Calculated properties

formula & symmetry & case & method & remark & result \\
\hline
MnPt₃ & P4/mmm & - & WC & not the ground state; doubtful & magnetocrystalline anisotropy (positive for an easy axis) 0.675 meV/atom; magnetocrystalline anisotropy per volume (positive for an easy axis) 7.372 MJ/m³ \\
CoCu3 & Cmmm & - & optPBE-vdW & doubtful & magnetocrystalline anisotropy (positive for an easy axis) 0.060 meV/atom; magnetocrystalline anisotropy per volume (positive for an easy axis) 0.870 MJ/m³ \\
MnFe₄Co₂Pt & I4/mmm & on the lattice of MnFe4Co2Ni & rVV10 & doubtful & magnetocrystalline anisotropy (positive for an easy axis) 0.183 meV/atom; magnetocrystalline anisotropy per volume (positive for an easy axis) 2.503 MJ/m³ \\
Mn2FePb3 & Cmmm & - & DFT (PBEsol) & doubtful & magnetocrystalline anisotropy (positive for an easy axis) 0.678 meV/atom; magnetocrystalline anisotropy per volume (positive for an easy axis) 5.654 MJ/m³ \\
Nb₂FeIr & P4/mmm & on the lattice of Hf2FeIr & DFT (PBEsol) & doubtful & magnetocrystalline anisotropy (positive for an easy axis) 0.080 meV/atom; magnetocrystalline anisotropy per volume (positive for an easy axis) 0.796 MJ/m³ \\
Sc₂FeCo₃ & R3̄m & +1.6% biaxial strain in the (0001) plane, other dimensions held & DFT (LDA) & doubtful & magnetocrystalline anisotropy (positive for an easy axis) -0.076 meV/atom; magnetocrystalline anisotropy per volume (positive for an easy axis) -0.951 MJ/m³; orbital moment of the most magnetic element 0.040 μB; energy relative to the unstrained cell 7.984 meV/atom; mean in-plane stress, positive in tension 5.924 GPa \\
RbMnBi & P4/nmm & - & DFT (PBEsol) & not the ground state; doubtful & magnetocrystalline anisotropy (positive for an easy axis) -0.930 meV/atom; magnetocrystalline anisotropy per volume (positive for an easy axis) -4.561 MJ/m³ \\
CoPt₇ & I4/mmm & - & DFT (PBEsol) & doubtful & magnetocrystalline anisotropy (positive for an easy axis) -0.021 meV/atom \\
CoAu₅ & P4/mmm & +0.75% biaxial strain in the (001) plane & DFT (PBEsol) & doubtful & magnetocrystalline anisotropy (positive for an easy axis) 0.028 meV/atom; magnetocrystalline anisotropy per volume (positive for an easy axis) 0.283 MJ/m³ \\
CaFeSb₂ & P4/nmm & - & DFT (PBEsol) & doubtful & magnetocrystalline anisotropy (positive for an easy axis) -0.072 meV/atom \\
CoPt₂Pd & P4/mmm & - & DFT (PBEsol) & doubtful & magnetocrystalline anisotropy (positive for an easy axis) 1.039 meV/atom; magnetocrystalline anisotropy per volume (positive for an easy axis) 12.02 MJ/m³ \\